Computed values

crystal; system; method; remark; result
the gas-phase dissociation TaCl4(NHMe)⁺ → TaCl4⁺ + NHMe; -; ωB97M-V//ωB97X-D3(BJ); not checked against measurements; ΔE_diss(0 K) 1.73 eV
gas-phase DEA reaction SiH₂(OH)₂ + e⁻ → SiH(OH)₂ + H⁻; -; r2SCAN-D4//ωB97X-D3(BJ); not checked against measurements; thermochemical threshold Eth(0 K) 3.12 eV
EtOH adsorbed on aminated monoclinic HfO2(001), with 3.8 bridging NH2 and 3.8 bridging OH per nm²; non-dissociative adsorption, θ = 0.95 nm⁻²; r2SCAN+rVV10; the surface is metastable, as it has a lower form; "distortion energy of the surface on adsorption 0.27 eV; deformation energy of the adsorbate 0.04 eV; ΔE_int of the deformed adsorbate and slab -1.41 eV; change in nonlocal dispersion energy on adsorption -0.28 eV"
gaseous ReOBr⁻; doublet, anion of: bromooxorhenium; PBE0-D3(BJ)//ωB97X-D3(BJ); -; change in electronic energy from doublet to quartet 0.18 eV